DFT results

At the r2SCAN+D3(BJ) level, a neutral selenium monovacancy (site 2 of 3) in orthorhombic W$_{2}$SSe$_{3}$ in Pmn2$_{1}$ (simulation box of 24 atoms) shows a mean outward displacement of first-shell atoms from the defect site of -0.080 Å and a maximum host-atom displacement Δr$_{max}$ of 0.132 Å.
At the GGA-PBE level, a neutral aluminum monovacancy in monoclinic ScAlN$_{2}$ (scandium aluminum nitride) in C2/m (+1% equibiaxial strain in (11$\bar{2}$0) ∥ cubic {110}, supercell size: 36 atoms) shows a mean outward displacement of first-shell atoms from the defect site of 0.146 Å and a maximum host-atom displacement Δr$_{max}$ of 0.161 Å.
At the r²SCAN level, a neutral carbon monovacancy (site 1 of 3) in monoclinic MoTi$_{3}$Si$_{2}$C$_{6}$ in C2 (simulation box of 36 atoms) shows a mean outward displacement of first-shell atoms from the defect site of -0.076 Å and a maximum host-atom displacement Δr$_{max}$ of 0.149 Å.
According to GGA-PBEsol, a neutral Zn vacancy (site 1 of 3) in Mg2CdZn3Se6 in P3m1 (36-atom cell) has a mean outward displacement of first-shell atoms from the defect site of -0.071 Å and a maximum host-atom displacement Δr$_{max}$ of 0.283 Å.
At the DFT-LDA level, a neutral Y vacancy in Pt2Y in Fd-3m (24-atom cell) shows a mean outward displacement of first-shell atoms from the defect site of -0.074 Å and a maximum host-atom displacement Δr$_{max}$ of 0.478 Å.
According to GGA-PBEsol, a neutral thallium antisite on the aluminum site in rhombohedral AlTlSSe in R3m (simulation box of 28 atoms) has a mean outward displacement of first-shell atoms from the defect site of 0.216 Å and a maximum host-atom displacement Δr$_{max}$ of 0.229 Å.
According to GGA-PBE, a neutral tin monovacancy in trigonal SnSi$_{2}$Ge$_{3}$ in P3m1 (simulation box of 24 atoms) has a mean outward displacement of first-shell atoms from the defect site of -0.378 Å and a maximum host-atom displacement Δr$_{max}$ of 0.594 Å.
According to GGA-PBEsol, a neutral cesium monovacancy in monoclinic CDP in P2$_{1}$/m (simulation box of 32 atoms) has a mean outward displacement of first-shell atoms from the defect site of -0.016 Å and a maximum host-atom displacement Δr$_{max}$ of 0.231 Å.
According to PBE+D3(BJ), a neutral tungsten monovacancy (next to 6 S) in trigonal MoWS$_{3}$Te in P3m1 (simulation box of 36 atoms) has a mean outward displacement of first-shell atoms from the defect site of 0.026 Å and a maximum host-atom displacement Δr$_{max}$ of 0.316 Å.
At the r²SCAN level, a neutral lutetium monovacancy (site 2 of 2) in monoclinic Lu$_{2}$TaNbO$_{8}$ (lutetium tantalum niobium oxide) in P2 (simulation box of 24 atoms) shows a mean outward displacement of first-shell atoms from the defect site of 0.188 Å and a maximum host-atom displacement Δr$_{max}$ of 0.307 Å.
According to GGA-PBEsol, a neutral zirconium monovacancy (site 2 of 4) in triclinic Zr$_{4}$Hf$_{4}$C$_{3}$N$_{5}$ in P1 (simulation box of 32 atoms) has a mean outward displacement of first-shell atoms from the defect site of 0.098 Å and a maximum host-atom displacement Δr$_{max}$ of 0.125 Å.
According to r²SCAN, a neutral Cd vacancy (next to 3 S and 1 Se) in Cd3SSeTe in P3m1 (24-atom cell) has a mean outward displacement of first-shell atoms from the defect site of -0.034 Å and a maximum host-atom displacement Δr$_{max}$ of 0.223 Å.
According to rVV10, a neutral lead monovacancy in rucklidgeite (Bi$_{2}$PbTe$_{4}$) (simulation box of 28 atoms) has a mean outward displacement of first-shell atoms from the defect site of -0.059 Å and a maximum host-atom displacement Δr$_{max}$ of 0.291 Å.
According to PBE+D3(BJ), the neutral vacancy in trigonal selenium in P3$_{1}$21 (simulation box of 27 atoms) has a mean outward displacement of first-shell atoms from the defect site of -0.117 Å and a maximum host-atom displacement Δr$_{max}$ of 0.154 Å.
At the GGA-PBEsol level, a neutral Sc-on-Al antisite in Sc3AlN4 in Pmmm (under +0.75% of biaxial strain in the (100) plane ({110} on the underlying cubic axes), 32-atom cell) shows a mean outward displacement of first-shell atoms from the defect site of 0.061 Å and a maximum host-atom displacement Δr$_{max}$ of 0.074 Å.
According to r²SCAN, a neutral cobalt monovacancy in tetragonal RhCoAl$_{2}$ intermetallic in P4/mmm (simulation box of 32 atoms) has a mean outward displacement of first-shell atoms from the defect site of -0.046 Å and a maximum host-atom displacement Δr$_{max}$ of 0.048 Å.